Simulation summary

Formula & Space group & Method & Unscreened plasma energy of free electrons [eV] & Least unscreened plasma energy over polarisations [eV] & Lowest plasmon [eV] & Plasmonic quality −ε1/ε2 at 633 nm & Sunlight absorbed by an opaque piece [%] & Daylight through a 10 nm film [%] \\
\hline
Al$_2$Au$_4$SrZn & R-3m & r2SCAN meta-GGA & 5.82 & 3.27 & 11.59 & 0.44 & 28 & 23 \\